Calculated properties

a-InZnO (In:Zn = 1:5), Zn atom (bonded to 4 O; 3.10 Å from the defect) at interstitial H (charge -1; as a hydroxyl; nearest metals Zn at 2.4 Å, Zn at 2.5 Å, Zn at 2.7 Å, Zn at 2.8 Å and Zn at 2.8 Å) by HSE06 on r2SCAN geometries (remark: such values missed their lab check; a learned potential made the glass; it may ionize in a larger cell; metals trap two of the electrons, and in HSE06 such forms are almost never as stable as charge +1) -> ⁶⁷Zn NMR quadrupolar coupling parameter C_Q 20.4 MHz